Crystal; Symmetry; experiment; Theory; Birefringence; Refractive index
WO3; Cmcm, no. 63; WO3 (P21/c): size of the birefringence = 0.42 (single crystal, 298 K, maximum birefringence, modified Chaulnes method), refractive index = 2.5 (single crystal, 298 K, mean of principal indices, modified Chaulnes method); r2SCAN, of the electrons alone, at long wavelengths; 0.322; 2.272
Ti2O5C2N2; Cm, no. 8; -; r2SCAN, of the electrons alone, at long wavelengths; 0.380; 2.175